Simulation summary

crystal	case	method	remark	result
gaseous Rh(acac)3	name: tris(acetylacetonato)rhodium	G0W0@ωB97X-D3(BJ)//ωB97X-D3(BJ)	not checked against measurements	binding energy of occupied level 25 (counted from the highest, with levels of like energy grouped) 24.3 eV; binding energy of occupied level 26 (counted from the highest, with levels of like energy grouped) 31.2 eV
gaseous CoCp(CO)(NMe3)	name: carbonyl(cyclopentadienyl)(trimethylamine)cobalt	G0W0@ωB97X-D3(BJ)//ωB97X-D3(BJ)	not checked against measurements; a ground state's spin is unsure	binding energy of occupied level 25 (counted from the highest, with levels of like energy grouped) 16.7 eV; binding energy of occupied level 26 (counted from the highest, with levels of like energy grouped) 17.0 eV; binding energy of occupied level 27 (counted from the highest, with levels of like energy grouped) 17.3 eV; binding energy of occupied level 28 (counted from the highest, with levels of like energy grouped) 18.2 eV; binding energy of occupied level 29 (counted from the highest, with levels of like energy grouped) 20.4 eV; binding energy of occupied level 30 (counted from the highest, with levels of like energy grouped) 21.7 eV
gaseous Ir(thd)	name: (2,2,6,6-tetramethyl-3,5-heptanedionato)iridium	G0W0@ωB97X-D3(BJ)//ωB97X-D3(BJ)	not checked against measurements	binding energy of occupied level 25 (counted from the highest, with levels of like energy grouped) 23.7 eV; binding energy of occupied level 26 (counted from the highest, with levels of like energy grouped) 25.8 eV; binding energy of occupied level 27 (counted from the highest, with levels of like energy grouped) 31.8 eV
gaseous Co(NH2)(chd)	name: amido(1,3-cyclohexadiene)cobalt	G0W0@ωB97X-D3(BJ)//ωB97X-D3(BJ)	not checked against measurements; a ground state's spin is unsure	binding energy of occupied level 25 (counted from the highest, with levels of like energy grouped) 14.5 eV; binding energy of occupied level 26 (counted from the highest, with levels of like energy grouped) 14.6 eV; binding energy of occupied level 27 (counted from the highest, with levels of like energy grouped) 14.7 eV; binding energy of occupied level 28 (counted from the highest, with levels of like energy grouped) 15.7 eV; binding energy of occupied level 29 (counted from the highest, with levels of like energy grouped) 16.6 eV; binding energy of occupied level 30 (counted from the highest, with levels of like energy grouped) 17.3 eV
gaseous Mn(EtCp)(OH)	name: (ethylcyclopentadienyl)(hydroxo)manganese	G0W0@ωB97X-D3(BJ)//ωB97X-D3(BJ)	not checked against measurements	binding energy of occupied level 25 (counted from the highest, with levels of like energy grouped) 15.2 eV; binding energy of occupied level 26 (counted from the highest, with levels of like energy grouped) 15.5 eV; binding energy of occupied level 27 (counted from the highest, with levels of like energy grouped) 15.5 eV; binding energy of occupied level 28 (counted from the highest, with levels of like energy grouped) 15.6 eV; binding energy of occupied level 29 (counted from the highest, with levels of like energy grouped) 16.8 eV; binding energy of occupied level 30 (counted from the highest, with levels of like energy grouped) 17.7 eV
gaseous C6F12O	name: perfluoro(2-methyl-3-pentanone)	G0W0@ωB97X-D3(BJ)//ωB97X-D3(BJ)	not checked against measurements	binding energy of occupied level 25 (counted from the highest, with levels of like energy grouped) 39.8 eV; binding energy of occupied level 27 (counted from the highest, with levels of like energy grouped) 40.7 eV
gaseous MoCl3(OtBu)	name: (tert-butoxo)trichloromolybdenum	G0W0@ωB97X-D3(BJ)//ωB97X-D3(BJ)	not checked against measurements	binding energy of occupied level 25 (counted from the highest, with levels of like energy grouped) 31.0 eV